DFT results

compound, symmetry, functional, ΔE_hull [meV/atom], ρ [g/cm3]
Ca3CuNi2O16P4, C2/c, r2SCAN+U, 0.0, 3.55